Simulation summary

Formula	Symmetry	System	Method	Mean isomer shift against Ir metal [mm/s]
Ti-Ir-Zn compound Ti3Ir4Zn	Pmma, No. 51	Mössbauer hyperfine parameters of 193Ir	r²SCAN	0.80
niobium rhodium iridium germanide Nb2RhIrGe2	Pm, No. 6	Mössbauer hyperfine parameters of 193Ir	r²SCAN	1.30
Y2MgIr3Si4	P-4m2	193Ir Mössbauer spectrum	r²SCAN	0.92
Mg-V-Ir compound MgV2Ir3	P4/mmm, No. 123	Mössbauer hyperfine parameters of 193Ir	r²SCAN	1.09
strontium iridium gold antimonide Sr2Ir3AuSb4	P-4m2, No. 115	Mössbauer hyperfine parameters of 193Ir	r²SCAN	-0.37
Ca-Ir-Sn compound Ca2Ir3Sn5	Cmc21, No. 36	Mössbauer hyperfine parameters of 193Ir	r²SCAN	-0.01
RhIr5	P4/mmm	193Ir Mössbauer spectrum	r²SCAN	0.14
Y-Ta-Ir-Ga compound Y2TaIr4Ga3	P-4m2, No. 115	Mössbauer hyperfine parameters of 193Ir	r²SCAN	0.86
Ti-V-Ir compound Ti5VIr6	Immm, No. 71	Mössbauer hyperfine parameters of 193Ir	r²SCAN	1.23
Ta-W-Ir compound TaWIr6	P4/mmm, No. 123	Mössbauer hyperfine parameters of 193Ir	r²SCAN	0.39
Y3ZrIr8	R3m	193Ir Mössbauer spectrum	r²SCAN	1.03
LuIrSn	P-62m	193Ir Mössbauer spectrum	r²SCAN	0.65
Ca2Ir4Ge3As	P-4m2	193Ir Mössbauer spectrum	r²SCAN	0.10
Cr6RhIr5	Immm	193Ir Mössbauer spectrum	r²SCAN	1.17
Y2Ir4Ga3Al	P-4m2	193Ir Mössbauer spectrum	r²SCAN	0.61
Mg2Ir5AlSi2	P4/mbm	193Ir Mössbauer spectrum	r²SCAN	-0.43